Calculated properties

At the level of a mean-field microkinetic model on RPBE//rev-vdW-DF2 (worse than guessing on published processes), thermal ALD growth of Mo on the Mo(321) surface by alternating pulses of CpMo(η3-allyl)(CO)2 and O<sub>3</sub> (doses: 10 Pa for 2 s then 100 Pa for 10 s, with 5 s purges) (remark: this model missed its lab check; the growth of metal is probably false, as such processes give oxides; every site acts as a step edge in the model; the precursor already loosens a ligand as it lands; the model has no sink for the precursor's carbon, so any that stays limits growth; saturation is unsure, as dense layers rebuild the surface; etching; that may be false, as this functional puts deposition too far uphill; etching may be this functional's error) shows a net GPC (Mo, 400 °C) of -1.0 atoms/nm².